rhombohedral As2Ba3O2Zn2 (R-3m) was studied in G0W0 with spin-orbit coupling, where its calculated band gap equals 1.52 eV.

RbNaBe2(BO3)2 (P-3m1) was studied in hybrid DFT (HSE06), where its calculated least direct gap equals 4.86 eV, its density equals 2.64 g/cm³ and its energy above competing phases equals 124 meV/atom.

Within r2SCAN+D4, orthorhombic IO2Ta (Cmcm) is found to have a volume of 19.3 Å³ per atom.

monoclinic B2Pt2Rb (C2/m) was studied in DFT (r2SCAN), where its energy of formation equals -0.43 eV per atom.

Within DFT (r2SCAN), Cs2CuAuS4 (Amm2) is found to have an energy of formation of -0.70 eV per atom.

Within DFT (r2SCAN), cubic Ru2TiV (Fm-3m) is found to have a density of 9.00 g/cm³, an energy above competing phases of 38 meV/atom, a cohesive energy of 6.03 eV/atom and a states at Fermi level of 0.72 per eV per atom.

Within DFT (r2SCAN), tetragonal Ce3Nd2O9 (I-4m2) is found to have a shear modulus of 62 GPa and a Young's modulus of 163 GPa.

Hf4N5 (I4/m) was studied in DFT-PBE, where its net moment equals 0.00 μB per atom.

Within DFT (r2SCAN), cubic CaSr3Tl12 (Im-3m) is found to have an energy of formation of -0.30 eV per atom.

Within DFT (r2SCAN), tetragonal LaMg2Sn2 (I4/mmm) is found to have a density of 5.28 g/cm³, an energy above competing phases of 35 meV/atom, a cohesive energy of 3.32 eV/atom and a states at Fermi level of 0.47 per eV per atom.

heazlewoodite (Ni3S2) was studied in DFT (r2SCAN), where its net moment equals 0.00 μB per atom.

tetragonal CuGe2Hf (P4/nmm) was studied in DFT (r2SCAN), where its net moment equals 0.00 μB per atom.